Formula, Space group, Theory, Result, experiment
Sr2Si5N8, "Pmn21, orthorhombic", MS2, V/N 12.1 Å³/atom, -
rhombohedral bismuth(III) selenide, -, GGA-PBE, theoretical band-gap energy 0.70 eV, "band gap 0.27 eV (tetradymite, 298 K)"
rock-salt KCl, Fm-3m, RPBE, a-axis lattice constant 6.582 Å, "a = 6.28 Å (298 K, x-ray diffraction)"
Zn2In2S5, "R3m, rhombohedral", B3LYP, enthalpy of formation -0.76 eV per atom, -